Simulation summary

| compound | symmetry | theory | remark | formation energy per atom [eV per atom] |
|---|---|---|---|---|
| BaCaCdAg | No. 38 | vdW-DF2 | doubtful: it includes the strain energy of another functional's geometry | -0.4 |
| Ti2CuB2 | P4/mbm | vdW-DF-cx | doubtful: it includes the strain energy of another functional's geometry | -0.7 |